First-principles data

Crystal & Case & Functional & Remark & Decadic logarithm of the rate coefficient in s⁻¹ for reaction out of the adsorbed state at 400 °C \\
\hline
amorphous HfO2 with 6.7 OH per nm² & reaction MoCl5 → MoCl4* + Cl* at a full inhibitor layer of aniline (bound by aniline + OH* → C6H6N* + H2O; 4.2 per nm²), less one molecule per cell,, 1.19 nm² cell, gas at 10 Pa & transition-state theory on rev-vdW-DF2//r2SCAN+rVV10 & not checked against measurements; from a constrained structure, not a true saddle; one patch of a glass that a learned potential made; with estimated vibrations & 8.4 \\